Simulation summary

| Crystal | Space group | System | Functional | Result |
|---|---|---|---|---|
| CdK2GeO4 (100) | I-4 | t_film = 11.8 Å | HSE06 | computed minimum direct band gap 3.683 eV |
| LaBrI2 | P21/m | - | HSEsol+SOC | computed minimum direct band gap 3.104 eV; hole effective mass m_h* harmonically averaged over directions 0.630 m0 |
| Mo5S7SeTe2 | Cm | 2D sheet, 1 ML | HSE06+D3(BJ) | computed minimum direct band gap 1.973 eV |
| lead cadmium sulfide (Pb4CdS5) | I4/m | - | HSE06 | computed minimum direct band gap 1.506 eV; hole effective mass m_h* harmonically averaged over directions 0.344 m0 |